Computed values

Formula & Space group & Functional & Bulk modulus [GPa] \\
\hline
tetragonal Fe$_6$Ni$_7$V & No. 123 & PET-OMat-S (machine-learned potential) & 173 \\